DFT results

Compound; Symmetry; Functional; Mean bond length between the Sr site and its 16 nearest neighbours [Å]
Li6Sr4TaNbN8; C2; GGA-PBEsol; 3.057